First-principles data

* Si(111) with one H on each top Si atom, etch step H(g) → H (on the site's own Si), with the surface's Si-Si (the named bond) parted, which frees SiH2(OH)2 (the first reaction of H• near the Si-Si back bond of (*Si)SiH(OH)2), surface area of 1.15 nm² per cell: transition-state theory on HSE06-D3(BJ)//r²SCAN+rVV10 (remark: this method missed its lab check on barriers; another bond may react more easily; semilocal DFT tends to lower or remove radicals' barriers) log10 of the rate per vacant site in s⁻¹ for barrier crossing from the gas phase, 1 Torr and 25 °C 1.3, log10 of the rate per vacant site in s⁻¹ for barrier crossing from the gas phase, 1 Torr and 250 °C 2.8, log10 of the rate per vacant site in s⁻¹ for barrier crossing from the gas phase, 1 Torr and 600 °C 3.6
* OH-terminated α-cristobalite SiO$_{2}$(101), 4.9 single SiOH/nm², reaction O-Ru(C5H5)* + H2 → O-RuH* + CpH (co-reactant's ligand exchange; following O-H* + RuCp2 → O-Ru(C5H5)* + CpH; the grafted Ru is bonded to one O and one OH of the surface), A = 1.63 nm² per surface cell: transition-state theory on rev-vdW-DF2//r²SCAN+rVV10 (remark: r2SCAN+rVV10 missed its lab check on barriers; a spin crossing wasn't calculated; the products lie above the transition state) log₁₀ of the rate of crossing the barrier from the gas, per free site, in s⁻¹, at p = 1 Torr and T = 100 °C -12.9, log₁₀ of the rate of crossing the barrier from the gas, per free site, in s⁻¹, at p = 1 Torr and T = 200 °C -9.5, log₁₀ of the rate of crossing the barrier from the gas, per free site, in s⁻¹, at p = 1 Torr and T = 300 °C -7.2, log₁₀ of the rate of crossing the barrier from the gas, per free site, in s⁻¹, at p = 1 Torr and T = 400 °C -5.7, log10 of the surface reaction rate constant in s⁻¹, starting from the adsorbed state, at 100 °C -7.2, log10 of the surface reaction rate constant in s⁻¹, starting from the adsorbed state, at 200 °C -3.0